Simulation summary

## Mo-atom interstitial in amorphous SiCN:H film material with hydrogen concentration of 21 at.%, net charge 0, mean of the cells
HSE06 on r²SCAN geometries results
remark: not checked against measurements; the glass is a bond-switching model; the guest binds to a flaw of the glass in some cells; a lower path may be missing; the glass settles at the lowest site, which raises the barrier
ΔE‡ for 10 Å migration from the lowest-energy site: 5.69 eV

## hydrolytic cleavage of Si(CH3)2(OH)-OSiH3 (model cluster for low-k SiOCH) at its Si–O bond with the aid of NH3 in aqueous medium, with 3 extra explicit water molecules and 1 M etchant, via an associative route
ωB97M-V/C-PCM//B3LYP-D4 results
remark: this method missed its lab check; in ωB97M-V/SMD it lies below a neighboring minimum, so is no barrier from that side
G_rel of the Si–O bond-forming, H-transfer transition state TS1 (25 °C, zero at separated reactants): 82.8 kJ mol⁻¹

## a-InZnO (In:Zn = 5:1), O atom (bonded to 3 In; to 4 In without the defect; 3.40 Å from the defect) at interstitial H (charge -1; as a hydroxyl; nearest metals In at 2.5 Å, In at 2.5 Å, In at 2.6 Å, In at 2.9 Å and In at 2.9 Å)
HSE06 on r²SCAN geometries results
remark: such values missed their lab check; a learned potential made the glass; the structure isn't a minimum in HSE06; it may ionize in a larger cell; metals trap two of the electrons, and in HSE06 such forms are almost never as stable as charge +1; includes a lasting rearrangement of the glass
C_Q (e²qQ/h) of ¹⁷O: 4.49 MHz

## aqueous-phase hydrolysis of the Si-O linkage by water in the SiF3-OSiH3 cluster representing SiO2, pure water, 2 explicit water molecules added, via the associative pathway
DLPNO-CCSD(T)/CBS//B3LYP-D4 plus ωB97M-V/SMD solvation results
remark: this method missed its lab check; the change with temperature is unreliable
log10 of the pseudo-first-order Eyring rate constant per bond in s⁻¹ at 80 °C in pure water: 5.0
log10 of the pseudo-first-order Eyring rate constant per bond in s⁻¹ at 160 °C in pure water: 4.8

## bixbyite indium sesquioxide (Ia-3), interstitial H complexed with Zn incorporated on the In sublattice (H_i–Zn_In), In site with O coordination number 6 and average bond distance 2.19 Å, supercell moment 1 μB for charge +1, 0 μB for charge 0, metastable atomic arrangement for charge +1
HSE06 results
configuration-coordinate difference ΔQ between the q = +1 and q = 0 equilibrium geometries: 1.50 amu^½ Å
max. atomic displacement, +1/0: 0.09 Å

## substrate-free film of 8 cation planes cut parallel to (100) from a halite-type AlN crystal (Fm-3m), double-sided adsorption, 2 H2O per side per (2×2) cell of 32 Å²
PBEsol on r²SCAN+rVV10 geometries results
remark: not checked against measurements; it may have no barrier to the lower form; only metastable
energy above the bulk hexagonal wurtzite phase (P63mc) plus free H2O at 0 K: 155.3 meV per cation

## Si-Si bond-breaking attack of HF2⁻(aq) on the Si(SiH3)F2-SiH3 cluster model of silicon, with 6 extra explicit water molecules and 1 M etchant, via an associative route
ωB97M-V/C-PCM//B3LYP-D4 results
remark: this method missed its lab check
ΔG of the product complex vs. separated reactants (25 °C): -131.1 kJ mol⁻¹

## Ga3AlP4 (P-43m), Li on Al's site, an ordered alloy, in the growth that favours it most, with chemical potentials relative to the elements of -1.19 eV for Li and -1.38 eV for Al
r²SCAN with HSE06 band edges results
remark: an unsure finite-size correction; not checked against measurements
E_form at the VBM (q = +4): 2.35 eV

## amorphous oxide with a metal composition of In:Ga:Zn = 1:1:2, Zn atom (bonded to 4 O; 3.76 Å from the defect) at an O vacancy with one H 2.1 Å away (charge -1; as H on metal; the missing O was bonded to 2 Ga and 1 Zn; the metals nearest to the vacant site are Ga at 1.4 Å, Ga at 1.4 Å, Zn at 2.1 Å, In at 3.1 Å and Zn at 3.1 Å)
r2SCAN results
remark: such values missed their lab check; a learned potential made the glass; metals trap two of the electrons, and in HSE06 such forms are almost never as stable as charge +1
⁶⁷Zn C_Q: -10.7 MHz
EFG asymmetry parameter η: 0.35

## Ga2O3 with an amorphous structure, O atom (bonded to 3 Ga; 3.89 Å from the defect) at interstitial H (charge -1; as a hydroxyl; nearest metals Ga at 2.3 Å, Ga at 2.3 Å, Ga at 2.4 Å, Ga at 2.5 Å and Ga at 2.9 Å)
HSE06 on r²SCAN geometries results
remark: such values missed their lab check; a learned potential made the glass; metals trap two of the electrons; includes a lasting rearrangement of the glass
C_Q (e²qQ/h) of ¹⁷O: 5.45 MHz

## pristine Ge(100) in the p(2×2) buckled-dimer reconstruction after an uptake of 1.6 F atoms nm⁻², recoil ejection of F from the surface, F recoil perpendicular to and away from the surface, outermost site, 1 F–Ge surface bond, cell area 1.28 nm², 0 K
r²SCAN+rVV10 on r²SCAN geometries results
remark: the same calculation in r2SCAN missed its lab check on differences between elements' cohesive energies
single-point removal energy of neutral F with no geometry optimization: 4.83 eV

## hexagonal germanium oxide, Si incorporated on the Ge sublattice complexed with Al incorporated on the Ge sublattice (Si_Ge–Al_Ge), charge -1, atom: Al with 4 O at 1.74 to 1.75 Å, part of the defect
PBEsol ΔSCF on r²SCAN geometries results
remark: such values missed their lab check, which had only other elements
ΔEB(Al 2p) relative to Al_Ge (q = -1): 0.04 eV

## fluorinated m-HfO2(001) with 7.6 bridging F/nm², O atom (in C6H15O3Si; bonded to C and Si; one of 2 alike) of reacted Si(OEt)4 (split into C6H15O3Si (on Hf and O) and C2H5O (on Hf)), adsorbed at an areal density of 0.95/nm²
HSE06 ΔSCF on r²SCAN+rVV10 geometries results
remark: its lab check passed, but had no case like this; one of several forms of this termination; the surface is metastable, as it has a lower form; other products may be lower
O 1s core ionization energy (relative to the vacuum level of the surface with no adsorbate, calibrated using one experimental peak): 537.94 eV
O 1s binding energy shift relative to the substrate peak: 1.46 eV

## SiH3SiH2 adsorbed on Ru/Si-terminated CsCl-type RuSi(110) precovered with 3.1 PF3 per nm², supercell area of 0.97 nm²
rev-vdW-DF2 results
remark: an adsorbate has partly split
net QTAIM charge on the adsorbate: 0.49 e
work-function difference between the surface with and without the adsorbate: -0.11 eV
ω_max of the adsorbate (harmonic): 2191 cm^-1

## initially bare Al(100), after adsorbing 18.9 N per nm², 1.27 nm² cell
r²SCAN+rVV10 results
remark: a rebuilt layer, which a real surface needn't reach; from a provisional projection
mean ICOHP of the intact Al–Al back bonds before modification, for surface Al bonded to 3 N of the added atoms: -1.60 eV
post-modification mean ICOHP of surviving Al-Al back bonds at surface Al bonded to 3 added N: -1.23 eV

## NO adsorbed on GaN(0001), with OH on three in four of the top Ga atoms and H2O on the rest, coverage 0.95 per nm², intact
r²SCAN+rVV10 results
remark: not checked against measurements; the slab has an unscreened polarization field; the surface is metastable, as it has a lower form
binding energy to the surface (negative if bound): -0.22 eV

## (2×2)-O_hcp/Ru(0001) at θ_O = 0.25, surface Ru atom (bonded to O and 9 Ru, and to C of the adsorbate; 1.1 Å below the adsorbate-free surface's top heavy atom; one of 2 alike) beside intact adsorbed CF2, adsorbed at an areal density of 0.99/nm²
r²SCAN ΔSCF on r²SCAN+rVV10 geometries results
remark: its lab check passed, but had no case like this; at best metastable, as a reacted form is lower
Ru 3d5/2 core-level binding energy relative to EF (calibrated against one experimental peak): 280.08 eV
Ru 3d5/2 binding energy shift relative to the substrate peak: 0.08 eV
Ru 3d5/2 initial-state shift vs. the substrate line: 0.05 eV
final-state component of the Ru 3d5/2 CLS (referenced to the substrate line): 0.03 eV

## amorphous In-Ga-Zn oxide (In:Ga:Zn = 1:3:2), Zn atom (bonded to 4 O; to 5 O without the defect; 1.95 Å from the defect) at an O vacancy (charge 0; the missing O was bonded to 2 Ga and 1 Zn; nearest metals Ga at 1.5 Å, Ga at 1.5 Å, Zn at 2.0 Å, Ga at 2.9 Å and Zn at 3.5 Å)
LAK on r²SCAN geometries results
remark: such values missed their lab check; a learned potential made the glass
⁶⁷Zn C_Q: 35.8 MHz

## hydroxylated α-Al2O3(0001) (15.3 bridging OH/nm²), band of the symmetric C-H stretch of CH3 bonded to Si (3 modes per cell) at the reacting site before the step O-SiMe3* + ZnEt2 → O-ZnEt* + SiMe3Et (earlier: SiMe3(NMe2) binds at O-H and loses NMe2 as HNMe2), 1.4 nm² surface cell
rev-vdW-DF2 results
remark: such values missed their lab check in r2SCAN+rVV10
intensity-weighted average harmonic wavenumber: 2922 cm^-1

## amorphous oxide with a metal composition of In:Ga:Zn = 2:1:3, O atom (bonded to 4 Zn; 3.06 Å from the defect) at an O vacancy holding two H (charge +2; as one H on metal and a hydroxyl; the missing O was bonded to 1 Ga and 3 Zn; nearest metals Zn at 1.9 Å, Zn at 2.0 Å, Zn at 2.3 Å, Ga at 3.1 Å and Zn at 3.4 Å)
HSE06 on r²SCAN geometries results
remark: such values missed their lab check; a learned potential made the glass
C_Q (e²qQ/h) of ¹⁷O: -2.55 MHz

## amorphous In-Zn oxide (In:Zn = 2:1), In atom (bonded to 5 O; 2.85 Å from the defect) at interstitial H (charge -1; as H on metal; nearest metals In at 2.0 Å, In at 2.1 Å, In at 2.8 Å, In at 3.0 Å and Zn at 3.0 Å)
r2SCAN results
remark: such values missed their lab check, which had only other elements; a learned potential made the glass; usually not the lowest form at this charge; includes a lasting rearrangement of the glass
nuclear quadrupole interaction constant C_Q(¹¹⁵In): 154 MHz
EFG asymmetry parameter η: 0.55

## reactant complex for gas-phase oxidative addition of PH3 to Rh(CH2CHCH2)(CO)2 to give RhH(CH2CHCH2)(PH2)(CO)2, singlet state
ωB97M-V//ωB97X-D3(BJ) results
remark: not checked against measurements
ΔH_298 with respect to the isolated reactants: -36.4 kJ mol⁻¹

## an O vacancy with added 2 F near the interface of amorphous SiO2 on β-Ga2O3(-201), 1.0 Å into the β-Ga2O3 from interface 1
r2SCAN results
remark: one site in one model; not checked against measurements
passivation reaction energy (negative if exothermic) exchanging atoms with F2 molecules (Fermi level at mid-gap of β-Ga2O3): -8.15 eV
passivation reaction energy (negative if exothermic) from 2 HF, releasing H2 (Fermi level at mid-gap of β-Ga2O3): -2.52 eV

## Ru-atom interstitial in amorphous SiCN:H film material with hydrogen concentration of 21 at.%, mean of per-cell minimum-energy sites
DD-PBE0 on r²SCAN geometries results
remark: not checked against measurements; the glass is a bond-switching model; charge or spin leaves the guest in some cells; an electronic state is unsure; the guest binds to a flaw of the glass in some cells
charge-state transition level (0/+) referenced to the VBM: 1.15 eV

## OsAl (Pm-3m), K diffusion by exchange with a vacancy, substitutional on the Os site, paired with an Os vacancy, chemical potentials limited by the elemental phases or spontaneous vacancy formation, competing compounds neglected
r2SCAN results
remark: this method missed its lab check; an upper bound; diffusion in real samples may be far faster
activation energy of diffusion with equilibrium vacancies, Os-rich: 3.87 eV
activation energy of diffusion with equilibrium vacancies, Al-rich: 2.99 eV

## fluorine-covered α-cristobalite SiO2(101) at 4.9 F atoms/nm², etch step (*O)3SiF + CF3(g) → (*O)2SiF(CF3) + *O• (CF3• breaking the Si-O back bond, from the Si side), cell area 1.63 nm²
transition-state theory on r²SCAN+rVV10 results
remark: this method missed its lab check on barriers; a lower path may exist; semilocal DFT tends to lower or remove radicals' barriers
log₁₀[r(1 Torr, 25 °C)/s⁻¹] for reaction from the gas phase (r per free site): -38.5
log₁₀[r(1 Torr, 250 °C)/s⁻¹] for reaction from the gas phase (r per free site): -21.1
log₁₀[r(1 Torr, 600 °C)/s⁻¹] for reaction from the gas phase (r per free site): -11.7
log10(k/s⁻¹) for barrier crossing from the adsorbed state at 25 °C: -31.0
log10(k/s⁻¹) for barrier crossing from the adsorbed state at 250 °C: -12.7

## H3PO4-assisted hydrolysis of the Si–Ge bond in the SiGe cluster model SiH(OH)2-GeH3 in aqueous solution, with 3 extra explicit water molecules and 1 M etchant, via an associative route
LC-ωPBE-D3(BJ)/SMD//B3LYP-D4 results
remark: this method missed its lab check; the change with temperature is unreliable; ωB97M-V's barriers for Ge and SiGe are far above those from measured etch rates
base-10 logarithm of the per-bond Eyring rate in s⁻¹ at 80 °C and an etchant concentration of 1 mol L⁻¹: -3.8
base-10 logarithm of the per-bond Eyring rate in s⁻¹ at 160 °C and an etchant concentration of 1 mol L⁻¹: -2.7

## cleavage of hydrogen from surface-bound CH3CH, with CH3C and H both staying adsorbed, on Ni2Al3(10-11) terminated by aluminum
harmonic transition-state theory on rev-vdW-DF2 results
remark: this method missed its lab check on barriers
base-10 logarithm of the forward reaction rate constant in s⁻¹ at 200 °C: 0.2
base-10 logarithm of the forward reaction rate constant in s⁻¹ at 300 °C: 2.5
base-10 logarithm of the forward reaction rate constant in s⁻¹ at 400 °C: 4.2
log10 of the reverse reaction rate per site in s⁻¹ at unit coverages and 300 °C: -2.7

## Ta(CH3O)4(NH3)* isomerization to Ta(CH3OH)(CH3O)3(NH2)* on ε-TaN(10-11) (N termination)
RPBE//rev-vdW-DF2 results
remark: this method puts whole depositions too far uphill
reaction energy for separately adsorbed reactants and products: 0.39 eV

## hydroxylated monoclinic ZrO2(001) with 7.5 μ-OH per nm², after adsorbing 5.6 HF/nm², removal of one surface atom as H2O(g), 1.07 nm² supercell
r²SCAN+rVV10 results
remark: not checked against measurements; a lower structure may exist; a rebuilt layer, which a real surface needn't reach; an upper bound
lowest removal energy found among the sites, with any ligands supplied by the surface: 1.16 eV

## tantalum disilicide (P6_222), freestanding 1.13 nm (10-11) film, 29 atomic planes, both surfaces truncated at the Si plane 0.67 Å above the next Si plane, current in the [11-2-3] direction at 300 K
RPBE on rescaled r²SCAN geometries results
remark: not checked against measurements
width-normalized ballistic conductance at ΔEF = -0.2 eV: 3.88 G₀/nm
width-normalized ballistic conductance at ΔEF = -0.1 eV: 3.86 G₀/nm
width-normalized ballistic conductance at ΔEF = +0.1 eV: 3.09 G₀/nm
width-normalized ballistic conductance at ΔEF = +0.2 eV: 2.78 G₀/nm

## Si on Ga's site with added H near the interface of Al2SiO5 on GaN(0001), 3.5 Å into the GaN from interface 1, the Ga face, (0001), of GaN against Al2SiO5
r2SCAN results
remark: one site in one model; one charge is only metastable; the passivant doesn't stay bonded at the defect; the same calculation in HSE06 missed its lab check
+2/+1 trap level above the GaN valence band edge: 2.86 eV